Calculated properties

Formula  Symmetry  Method  Result
Ba3Ce2UP6  C2/m, no. 12  r2SCAN+rVV10  nearest neighbours (U–P) 2.78 Å; nearest neighbours (Ce–P) 2.92 Å; nearest neighbours (Ba–P) 3.23 Å
PdAgSn$_2$  No. 164  r2SCAN  nearest neighbours (Pd–Sn) 2.73 Å; nearest neighbours (Pd–Ag) 2.82 Å
CdBi$_2$  No. 58  r2SCAN+rVV10  nearest neighbours (Cd–Bi) 2.96 Å
ThRuOsGe$_2$  No. 119  r2SCAN  nearest neighbours (Os–Ge) 2.45 Å; nearest neighbours (Ru–Ge) 2.45 Å; nearest neighbours (Th–Ru) 3.28 Å
CsB9H14  P-1  r2SCAN  nearest neighbours (B–H) 1.19 Å; nearest neighbours (Cs–H) 2.87 Å
Y$_2$Ag$_3$  No. 43  r2SCAN  nearest neighbours (Ag–Ag) 2.78 Å; nearest neighbours (Y–Ag) 3.01 Å
LiAg$_2$NpSe$_4$  No. 10  r2SCAN  nearest neighbours (Ag–Se) 2.69 Å; nearest neighbours (Np–Se) 2.74 Å; nearest neighbours (Li–Se) 2.79 Å
LiBaYS$_3$  No. 63  r2SCAN  nearest neighbours (Li–S) 2.37 Å; nearest neighbours (Y–S) 2.72 Å; nearest neighbours (Ba–S) 3.17 Å
LiAgCeBr$_6$  No. 163  r2SCAN+rVV10  nearest neighbours (Li–Br) 2.72 Å; nearest neighbours (Ce–Br) 2.79 Å; nearest neighbours (Ag–Br) 2.83 Å
BaCoO$_2$Br  No. 63  r2SCAN+U  nearest neighbours (Co–O) 1.83 Å; nearest neighbours (Ba–O) 2.73 Å; nearest neighbours (Ba–Br) 3.31 Å
RuIr$_3$Si$_2$  No. 26  r2SCAN  nearest neighbours (Ir–Si) 2.40 Å; nearest neighbours (Ru–Si) 2.46 Å
BaCu3Rh4O12  Im-3  r2SCAN+U  nearest neighbours (Cu–O) 1.95 Å; nearest neighbours (Rh–O) 2.01 Å; nearest neighbours (Ba–O) 2.72 Å
C36H29N3O8  P1  r2SCAN+rVV10  nearest neighbours (C–H) 1.08 Å; nearest neighbours (C–N) 1.15 Å; nearest neighbours (C–O) 1.21 Å; nearest neighbours (C–C) 1.38 Å
LaZnAl$_2$  No. 62  r2SCAN  nearest neighbours (Zn–Al) 2.49 Å; nearest neighbours (La–Zn) 3.24 Å
Sc$_2$RuSnC  No. 123  r2SCAN  nearest neighbours (Ru–C) 1.99 Å; nearest neighbours (Sc–C) 2.28 Å; nearest neighbours (Sc–Sn) 3.03 Å
CaPd$_3$P$_2$  No. 12  r2SCAN  nearest neighbours (Pd–P) 2.30 Å; nearest neighbours (Ca–P) 2.94 Å; nearest neighbours (Ca–Pd) 3.01 Å